| Crystal | Symmetry | System | Theory | Result |
|---|---|---|---|---|
| BaAg2VS4 | I222 | (010) face, 3.5 Å film | DFT-HSE06 | calculated bandgap energy 2.11 eV |
| In2Ga3As3Sb2 | Cm | Ge substituting for As (site 1 of 3), 1 in 9 | GAM | calculated HOMO-LUMO gap 0.000 eV |